Computed values

Compound & Space group & System & Functional & Remark & Result \\
\hline
coincidence interface of Cu(111) with Si-terminated 3C-SiC(111) & - & matched at 13:9 surface cells, rotated by 13.9°, SiC strained by -1.4% and -1.4% & r2SCAN meta-GGA & an idealized interface & lowest formation energy of an interfacial Cu vacancy (against bulk Cu) 1.01 eV; lowest formation energy of an interfacial Cu interstitial (against bulk Cu) 2.18 eV \\
reaction Ir(Me-amd)(CO)2* → Ir(Me-amd)(CO)* + CO* on Si-terminated IrSi(011) (axes b < a < c) & - & Me-amd: N,N'-dimethylacetamidinate & RPBE//rev-vdW-DF2 & - & forward activation barrier from the adsorbed reactant 0.47 eV; apparent activation energy relative to the gas-phase reactant -0.95 eV \\
Ta(CH3O)2(NH) adsorbed on N-terminated ε-TaN(10-11) & - & - & RPBE//rev-vdW-DF2 & the same calculation in rev-vdW-DF2 missed its lab check & energy of formation from Ta(s), CH$_4$(g), H$_2$O(g), NH$_3$(g) and H$_2$(g) -1.39 eV \\
methylated a-SiO$_2$ slab modeling SiOCH, bearing 2.8 Si-CH$_3$ groups and 1.4 OH groups per nm² & - & chlorotrimethylsilane adsorbed, 1.45 nm² cell, gas at 10 Pa & transition-state theory on optB88-vdW//r²SCAN+rVV10 & not checked against measurements; one patch of a glass that a learned potential made; the slab may have a lower form & log10 of the equilibrium fractional coverage by the intact molecule at 250 °C, ignoring reactions -5.4 \\
4H-SiC & P6$_3$mc, hexagonal & rhenium-on-silicon substitution (Re$_{Si}$), on the 2b site with 4 C neighbours at a mean 1.89 Å & G₀W₀@r²SCAN + r²SCAN relaxation energies & spin-orbit coupling matters here, and is left out; less sure for a partly filled d or f shell; a charge may not be stable; an unsure finite-size correction; the host's gap may be too narrow; not converged with the cell's size; not checked against measurements & charge-state transition level (+3/+2) referenced to the VBM 0.01 eV \\
GaN & - & complex formed by a manganese-on-gallium substitution and a gallium monovacancy (Mn$_{Ga}$–V$_{Ga}$), net spin 5 μB at charge 0 and 4 μB at charge -1 & DD-r²SCAN & the spin is unsure & charge-state transition level (0/-1) referenced to the VBM 1.71 eV; charge-state transition level (0/-1) under the CBM 1.98 eV \\
CaSi2 & R-3m & randomly placed Ca atoms on Si sites, 6.1 per 100 lattice sites, or 9% of the Si sites & LDA on PBEsol geometries & the lattice partly rebuilt itself on relaxing; a cell changed shape, which a film might not allow & DOS at E$_F$ 0.28 states/(eV atom) \\
Si-O bond breaking by OH⁻(aq) in SiO$_2$ modeled as a Si(OH)$_3$-OSi(OH)$_3$ cluster & - & 6 further explicit waters, etchant at 1 mol/L, associative path & LC-ωPBE-D3(BJ)/SMD//B3LYP-D4 & this method missed its lab check & G$_{rel}$ of the reactant complex (RC) at 25 °C, with the infinitely separated reactants set to zero -36.2 kJ mol⁻¹; activation free energy from the separated reactants to the first transition state (Si–O bond formation) at 25 °C 24.9 kJ mol⁻¹; Gibbs energy change from the separated reactants to the first intermediate (adduct) at 25 °C 22.0 kJ mol⁻¹; G$_{rel}$ of intermediate 2 (adduct, 25 °C, reference: reactants at infinite separation) -1.3 kJ mol⁻¹; Gibbs free energy of TS3 (Si-O bond cleavage) relative to the separated reactants at 25 °C 14.5 kJ mol⁻¹; G(product complex) − G(separated reactants) at 25 °C -22.0 kJ mol⁻¹ \\
one HCl molecule on free-standing monolayer h-BN with a triangular nine-atom hole (six B and three N) whose 9 rim atoms each carry one H & - & in its physisorption well & r²SCAN+rVV10 & the molecule can also react with the sheet & computed band gap at Γ for a periodic sheet of 96 atoms 4.99 eV \\
polar dissociation of an isolated CF$_3$CH$_2$I molecule to CF$_3$⁻ and CH$_2$I⁺ by electron impact & - & parent molecule: 1,1,1-trifluoro-2-iodoethane & B2GP-PLYP-D3(BJ)//ωB97X-D3(BJ) & not checked against measurements & thermochemical reaction threshold ΔE(0 K) 10.66 eV \\
bare TiN(100) compared with a-Si$_3$N$_4$ terminated by 4.3 NH$_2$ and 4.3 NH groups per nm² & - & initial uptake of tricarbonyl(trimethylenemethane)ruthenium after the inhibitor N,N-dimethylaniline (100 Pa; a full layer wherever it stays), precursor at 10 Pa & transition-state theory on rev-vdW-DF2//r²SCAN+rVV10 (no better than guessing on published processes) & this method missed its lab check on sticking probabilities; first steps on ideal surfaces, not a film's selectivity; one patch of a glass that a learned potential made; the limits are for a further step that takes 1 s or no time; the slab has a lower form; this approach missed its lab check on selectivity & lower bound of log10 of the TiN(100)-to-Si$_3$N$_4$ uptake-rate ratio at 150 °C 3.8; lower bound of log10 of the TiN(100)-to-Si$_3$N$_4$ uptake-rate ratio at 250 °C 0.6; lower bound of log10 of the TiN(100)-to-Si$_3$N$_4$ uptake-rate ratio at 350 °C -1.6; upper bound on log10(r_TiN(100)/r_Si$_3$N$_4$) at 150 °C 13.7; upper bound on log10(r_TiN(100)/r_Si$_3$N$_4$) at 250 °C 12.0; upper bound on log10(r_TiN(100)/r_Si$_3$N$_4$) at 350 °C 9.7 \\
WO$_2$Cl$_2$ + Si$_2$H$_6$ → WO(SiH$_3$O)(SiH$_3$)Cl$_2$ (addition, gas phase) & - & - & r²SCAN-D4//ωB97X-D3(BJ) & not checked against measurements & ΔH$_r$(T = 298 K) -56.5 kJ mol⁻¹ \\
bare Ru(0001) & - & HfCl4 adsorbed on a full inhibitor layer of aniline (bound by aniline → C6H6N* + ½ H2; 1.9 per nm²), less one molecule per cell,, 1.57 nm² cell & optB88-vdW//r²SCAN+rVV10 & not checked against measurements & energy change on adsorption of the intact molecule (negative if bound) -2.90 eV \\
exchange reaction PtCl2(CO)2(g) + AlI3(g) → PtClI(CO)2(g) + AlClI2(g) & - & - & transition-state theory with Eckart tunneling on PBE0-D3(BJ)//ωB97X-D3(BJ) & not checked against measurements; overstated, as the saddle lies below the reactants & log₁₀ of the rate coefficient in cm³ molecule⁻¹ s⁻¹ at 100 °C in the high-pressure limit -9.8; log₁₀ of the rate coefficient in cm³ molecule⁻¹ s⁻¹ at 200 °C in the high-pressure limit -9.8; log₁₀ of the rate coefficient in cm³ molecule⁻¹ s⁻¹ at 300 °C in the high-pressure limit -10.1; log₁₀ of the rate coefficient in cm³ molecule⁻¹ s⁻¹ at 400 °C in the high-pressure limit -10.8 \\
oxidation of Ge(SiH$_3$)F$_2$-H (a cluster analogue of SiGe) at its Ge-H bond by ethaneperoxoic acid in aqueous media & - & 3 further explicit waters, etchant at 1 mol/L, multistep oxidation & ωB97M-V/SMD//B3LYP-D4 & this method missed its lab check; probably too high, as this functional overestimates saddles with a long O-O bond & second transition-state free energy at 25 °C for oxygen–hydrogen bond formation with hydrogen transfer and cleavage of the Ge–H and O–O bonds, referenced to infinitely separated reactants 131.5 kJ mol⁻¹ \\
scandium-doped β-Ga$_2$O$_3$ (C2/m) at a doping level of 6.3×10²⁰ cm⁻³ (1.67% of the gallium sites) & - & periodic array of neutral dopants, site beside 6 O, at the undoped r2SCAN lattice, no spin-orbit coupling & r2SCAN meta-GGA & not checked against measurements & folding-corrected conduction band slope dE/dk relative to the undoped band's, at the energy one electron per dopant would fill up to 0.99; unfolded conduction-band spectral weight at the Fermi level expected for one electron per dopant 98 %; Sc contribution to the conduction band at the energy reached by filling it with one electron per dopant 0.3 %; percentage contribution of the replaced atom to the undoped conduction band, at the level it would fill to if each dopant gave one electron 0.9 % \\
bare Co(0001) & - & Mg atom (in C5H5Mg; bonded to 5 C, and to 3 Co of the surface) of reacted MgCp2 (split into C5H5Mg (on Co) and C5H5 (on Co)), coverage 1.19 per nm² & r²SCAN ΔSCF on r²SCAN+rVV10 geometries & not checked against measurements; other products may be lower & core-level Mg 2p3/2 binding-energy shift (relative to Mg bonded to 10 C in gaseous MgCp2, after adding the adsorbate-free surface's work function) -1.72 eV; initial-state part of the Mg 2p3/2 shift (relative to Mg bonded to 10 C in gaseous MgCp2, after adding the adsorbate-free surface's work function) 0.85 eV; final-state (screening) part of the Mg 2p3/2 shift (relative to Mg bonded to 10 C in gaseous MgCp2, after adding the adsorbate-free surface's work function) -2.57 eV \\
adsorbed HfCl$_4$ on clean ZrN(100) & - & coverage 0.73 per nm², intact & rev-vdW-DF2 & the same calculation in r2SCAN+rVV10 missed its lab check & E$_{slab}$+ads − E$_{slab}$ − E$_{ads}$,free -4.36 eV \\
second transition state in the aqueous oxidation of the Si-H bond of Si(OH)3-H by H2O2 & - & 3 further explicit waters, etchant at 1 mol/L, multistep oxidation; at this point: H-O forms, Si-H breaks, O-O breaks and H transfer & ωB97M-V/SMD//B3LYP-D4 & - & Si-H Wiberg bond order (bond to the leaving group) 0.52; intrinsic atomic orbital (IAO) charge on the Si center 1.72 e; leaving H atom charge (IAO) -0.20 e \\
bond scission of adsorbed SiCl$_3$CH$_3$ that gives CH$_3$* and SiCl$_3$* on the Si-terminated (10-12) surface of TaSi$_2$ & - & - & harmonic transition-state theory on r²SCAN+rVV10//rev-vdW-DF2 & the same calculation in rev-vdW-DF2 missed its lab check on barriers & log10 k$_f$(200 °C) in s⁻¹ -6.1; log10 k$_f$(300 °C) in s⁻¹ -3.0; log10 k$_f$(400 °C) in s⁻¹ -0.7; log10 of the reverse reaction rate per site in s⁻¹ at unit coverages and 300 °C -7.0; log10 of the reactive sticking coefficient at 300 °C -15.6 \\
(Mg, O)-codoped rock-salt AlN with 4.17% of the cations replaced by Mg and 4.17% of the anions by O & - & stress-free, one quasi-random Al46Mg2N46O2 cell & r²SCAN+rVV10 & this method missed its lab check & relative energy (wurtzite phase = 0) 274.7 meV per formula unit \\
unsupported (101) nanosheet comprising 6 cationic layers of t-HfO$_2$ (P42/nmc) & - & indexed on a 3.6 × 3.6 × 5.2 Å cell, bare, doped with 1 N for O and 1 F for O per 45 Å² cell, dopants in the outermost cation layer & LDA on r²SCAN+rVV10 geometries & the same calculation in r2SCAN+rVV10 missed its lab check; the doped film is only metastable; the doped film is only metastable with the dopants in the middle & energy of segregation from the center of the slab (negative if exothermic) -0.985 eV per N \\
intermediate in the aqueous cleavage of the Al-As bond of AlCl2(H2O)-AsH2 (a cluster model of AlAs) by acid hydrolysis with H3O⁺ & - & 3 further explicit waters, etchant at 1 mol/L, hydrolysis; at this point: with the bond whole and no new group other than water on the metal & B3LYP-D4/C-PCM & - & length of the Al–As bond to the leaving group 2.652 Å \\
substitutional fluorine impurity (F_O) in amorphous Ga$_2$O$_3$ & - & at an O site originally bonded to Ga at 1.83 Å, Ga at 1.91 Å, Ga at 1.92 Å & r2SCAN meta-GGA & a learned potential made the glass; not checked against measurements; one site in one model; the ion has left its site, so it's more like an interstitial near a neutral vacancy & charge-state transition level (+1/-1) under the CBM -0.25 eV \\
one Ti adatom on free-standing monolayer 1H-MoS$_2$ with a 21.8° pentagon-heptagon tilt boundary containing S-S bonds & - & where it lands, in a periodic sheet of 120 atoms & r²SCAN+rVV10 & the cell has a second, opposite boundary & energy of the highest occupied state referenced to the atom-side vacuum level -5.51 eV; bottom empty electronic level, measured from the vacuum level on the side where the atom sits -5.45 eV \\
decomposition of Si$_2$Cl$_6$* to SiCl$_2$SiCl$_3$* + Cl* over silicon-terminated CoSi$_2$(111) with preadsorbed cobalt (2.7 atoms/nm²) & - & 1.12 nm² cell & optB88-vdW//rev-vdW-DF2 & the same calculation in rev-vdW-DF2 missed its lab check on clean surfaces' barriers; DFT didn't follow the whole path; the saddle is mainly another motion than the bond's breaking & forward activation barrier from the adsorbed reactant 0.05 eV; apparent activation energy relative to the gas-phase reactant -1.09 eV \\
TiN(111), with a full layer of O in the places of the next N, and H on one O in three & - & surface Ti atom (bonded to 3 O and 3 N; 1.1 Å below the surface's top heavy atom; one of 12 alike) & PBEsol ΔSCF on r²SCAN+rVV10 geometries & its lab check passed, but had no case like this; an idealized termination; its calibration, in a metal, may not carry over & Ti 2p3/2 BE (vs. E$_F$, one-point calibration to experiment) 455.03 eV \\
gas-phase reaction TaCl4(OMe) → TaHCl4 + HCHO & - & - & PBE0-D3(BJ) & not checked against measurements; the saddle lies below the separated products & one-step activation enthalpy at 298 K 224.9 kJ mol⁻¹; ΔS‡ (298 K, 1 bar), one step -6 J/(mol K) \\
clean Si(100)-p(2×2) with buckled dimers & - & band of the rock of CH3 bonded to C (mixed with the C-C stretch of CH3 bonded to C; rock of CH3 bonded to N; the 2nd highest in wavenumber of 4 such; 5 modes per cell) at the reacting site after the step Hf(NEtMe)4 → Hf(NEtMe)3* + NEtMe*, 1.2 nm² cell & rev-vdW-DF2 & not checked against measurements; the product may have lower forms & integrated IR absorption intensity per cell, polarised along the surface normal 5.2 km/mol \\
clean W(110) surface & - & reaction Hf(NMe2)4 → Hf(NMe2)3* + NMe2* (Hf(NMe2)4 = tetrakis(dimethylamido)hafnium), 1.13 nm² cell & optB88-vdW//r²SCAN+rVV10 & not checked against measurements & reaction energy from the separated reactants to the adsorbed products -3.58 eV \\
dissociation of adsorbed CH$_2$NH into adsorbed CH$_2$N and H on Ni/Si-terminated NiSi(010) (b < a < c setting) & - & - & harmonic transition-state theory on r²SCAN+rVV10//rev-vdW-DF2 & the same calculation in rev-vdW-DF2 missed its lab check on barriers & log10 k$_f$(200 °C) in s⁻¹ -4.8; log10 k$_f$(300 °C) in s⁻¹ -1.7; log10 k$_f$(400 °C) in s⁻¹ 0.6; log10 of the reverse reaction rate per site in s⁻¹ at unit coverages and 300 °C 1.7; log10 of the reactive sticking coefficient at 300 °C 0.0 \\
a-InGaZnO$_4$ obtained at a quenching rate of 3 K ps⁻¹ & - & Zn atom (neighbours O at 1.92, 2.13 and 2.14 Å; H at 1.64 Å; nearest metal In at 2.95 Å; 1.64 Å from the defect) at an O vacancy holding one H (charge +1; as H on metal; the missing O was bonded to 1 In, 1 Ga and 2 Zn; nearest metals Zn at 1.8 Å, In at 2.2 Å, Zn at 2.3 Å, Zn at 3.0 Å and Ga at 3.1 Å) & r2SCAN meta-GGA & such values missed their lab check; a learned potential made the glass & ⁶⁷Zn quadrupolar coupling constant C_Q -29.7 MHz; electric field gradient asymmetry parameter 0.19 \\